First-principles data

PET-OMat-S (machine-learned potential) gives the (11-20) surface of SmNaSe2 (#166) (thickness t = 4.2 Å) a γ_surf of 0.50 J/m².